DFT results

* gaseous V(NtBu)Br3⁺, doublet, cation of: tribromo(tert-butylimido)vanadium: ωB97X-D3(BJ) lowest Hirshfeld spin population on a single Br atom 0.03, highest bromine atomic spin population (Hirshfeld) 0.30
* bare amorphous InGaZnO4, F atom (bonded to C; F-C 1.33 Å; one of 3 alike) of intact adsorbed hexafluoroacetylacetone (enol), coverage 0.86 per nm²: PBEsol ΔSCF on r²SCAN+rVV10 geometries (remark: not checked against measurements; one small patch, and a learned potential made the glass; at best metastable, as a reacted form is lower; a bond of the surface opens) core-level F 1s binding-energy shift (relative to F bonded to C in gaseous Hhfac, F-C 1.35 Å) -0.34 eV
* ordered AlSb0.75As0.25 [P-43m], manganese at an interstitial site, ordered alloy, at the chemical-potential limit that minimizes the defect formation energy, μ_Mn = -0.45 eV referenced to the element: r²SCAN+rVV10 with HSE06 band edges (remark: a lower state may be missing; not checked against measurements) formation energy in the +2 charge state with the Fermi level at the valence band maximum 0.20 eV, formation energy in the +1 charge state with the Fermi level at the valence band maximum 1.03 eV, defect formation energy at mid-gap 1.63 eV
* SiH2I2 adsorbate on the NiSi(111) slab with mixed Ni–Si termination and a pre-existing I adlayer of 5.2 atoms/nm², in-plane cell area 1.16 nm²: optB88-vdW//rev-vdW-DF2 (remark: the same calculation in rev-vdW-DF2 missed its lab check on clean surfaces; it may split as it lands; an adsorbed state may be short-lived; it binds differently on the clean surface) weakening of adsorption relative to the clean surface (positive if weaker) 0.20 eV
* 3C-SiC [F-43m], carbon self-interstitial, total magnetic moment 0 μB for q = +2 and 1 μB for q = +1: HSE06 + one-dimensional multiphonon theory (remark: such values missed their lab check badly, and real capture can be far faster) direct multiphonon hole capture cross-section at 300 K, charge state +1 1.9e-19 cm², direct multiphonon hole capture cross-section at 150 K, charge state +1 3.2e-20 cm², direct multiphonon hole capture cross-section at 450 K, charge state +1 5.2e-19 cm², nonradiative hole capture coefficient at 300 K, direct multiphonon emission, for a centre initially in charge state +1 1.6e-12 cm³/s, E_a(σ_p) near 300 K, q = +1 before capture 0.07 eV
* Ga2O3 in the amorphous phase, Ga atom (bonded to 5 O at 1.90 to 2.02 Å), melt-quench model no. 7, without defects: HSE06 on r²SCAN geometries (remark: such values missed their lab check; a learned potential made the glass) ⁷¹Ga NMR quadrupolar coupling parameter C_Q 13.5 MHz
* Al(CH3)3 adsorbed on the CH3-precovered Al-terminated Al3Ti(110) surface (8.6 CH3/nm²), in-plane cell area 1.4 nm²: RPBE//rev-vdW-DF2 (remark: the same calculation in rev-vdW-DF2 missed its lab check on clean surfaces; the surface itself rearranges; the layer rearranges into a lower form than its reference; an adsorbed state may be short-lived; it may split as it lands; the layer has a lower arrangement that the search missed; the layer is metastable; it binds differently on the clean surface) weakening of adsorption relative to the clean surface (positive if weaker) 0.19 eV
* monoclinic ZrO2 [P21/c], hafnium–niobium defect pair (Hf_Zr–Nb_Zr), charge +1, atom: Hf with 7 O at 2.05 to 2.24 Å, part of the defect: HSE06 ΔSCF on r²SCAN geometries (remark: such values missed their lab check, which had only other elements; the frozen core may make Hf's shifts 10 to 20% too large) Hf 4f BE shift referenced to the hafnium-on-zirconium defect with charge 0 0.14 eV
* rock-salt MgO, carbon at an interstitial site, charge-neutral, N↑ − N↓ = 2: PBEsol (partly with r²SCAN force constants) + T-matrix (remark: not checked against measurements; leaves out scattering by the defect's spin or reorientation) lowest phonon scattering resonance frequency (sharp or broad) from phase-shift analysis 4.7 THz
* RuCp2 adsorbed on bare amorphous HfO2, adsorbed as the whole molecule, 0.84 per square nanometre: r²SCAN+rVV10 (remark: one small patch, and a learned potential made the glass) sum of the net atomic Bader charges over the adsorbate 0.08 e, adsorption-induced vacuum level shift -0.95 eV
* 6-layer WS2 in the AbA–BcB–CaC–AbA–BcB–AbA stacking order (bottom to top), site letters run upward through the stack, cations lowercase and anions uppercase: r²SCAN+rVV10 (remark: not checked against measurements) atom-averaged electrostatic potential of layer 2 minus that of layer 1 (counting from the bottom) -46.4 mV, upward e⁻ transfer (layer 1 → layer 2) 1.64 ×10¹² cm⁻², atom-averaged electrostatic potential of layer 3 minus that of layer 2 (counting from the bottom) -54.8 mV, upward e⁻ transfer (layer 2 → layer 3) 1.69 ×10¹² cm⁻², atom-averaged electrostatic potential of layer 4 minus that of layer 3 (counting from the bottom) -55.3 mV, upward e⁻ transfer (layer 3 → layer 4) 1.70 ×10¹² cm⁻²
* pseudomorphic Si0.5Ge0.5/Si(001), Ge atom (bonded to 3 Si at 2.37 to 2.40 Å and 1 Ge at 2.44 Å; 3.9 Å from the defect's centre; 4.9 Å into the Si0.5Ge0.5 from the interface) at a Ge vacancy (charge 0; 2.1 Å into the Si0.5Ge0.5 from the interface) in a stack: HSE06 ΔSCF (remark: atoms' shifts narrowly missed their lab check; one small model of the interface) ΔE_B(Ge 2p) with respect to the mean E_B inside the Si0.5Ge0.5 without the defect -0.12 eV
* the reaction MoI4(g) + 10/3 SiH3N(CH3)2(g) → MoSi2(s) + 4/3 SiI3N(CH3)2(g) + 2 CH3NCH2(g) + 6 H2(g): RPBE//rev-vdW-DF2 (remark: this method missed its lab check, putting depositions too far uphill) ΔE_rxn (electronic) -0.44 eV, free energy of reaction, ΔG_r, at 200 °C and a partial pressure of 1 bar for each gas -3.46 eV, free energy of reaction, ΔG_r, at 300 °C and a partial pressure of 1 bar for each gas -3.99 eV, free energy of reaction, ΔG_r, at 400 °C and a partial pressure of 1 bar for each gas -4.52 eV
* SnO2 glass, one He atom: r²SCAN+rVV10 (remark: not checked against measurements; a learned potential made the glass) overall permeation barrier along the optimal minimum-energy path (MEP) through the glass, referenced to the isolated gas species (5-cell median) 1.67 eV, ZPE-corrected permeation barrier (highest point on the lowest-barrier path through the glass, relative to the free gas, median of 5 cells) 1.75 eV, activation energy for diffusion, from the most stable site to the top of the easiest path through the glass (median of 5 cells) 1.38 eV, ZPVE-corrected diffusion energy barrier (top of the easiest percolation path through the glass, lowest-energy site taken as zero, median over 5 cells) 1.41 eV
* wurtzite AlN [P63mc], chromium at an interstitial site, defect conc. 1E20/cm3, q = +3, 3 unpaired e⁻, directional avg., excl. free-carrier scattering: r²SCAN + T-matrix and Boltzmann transport (remark: this method missed its lab check on dopants that give free carriers; the defect's scattering is probably a little low; leaves out scattering by the defect's spin or reorientation) reduction in lattice thermal conductivity at 300 K 59 %, additional thermal resistivity at 300 K 4.1 m K/kW
* bare rutile GeO2(110), ordered monolayer of C6H6O (R-OH → RO* + H*, R = phenyl, H* on a surface anion), 3.74 molecules per nm², 2 per cell: rev-vdW-DF2 (remark: this kind of calculation missed its lab check; sensitive to the slab's thickness; such changes were mostly too negative) work function shift ΔΦ on coating (vacuum-level step, excluding band bending) -1.35 eV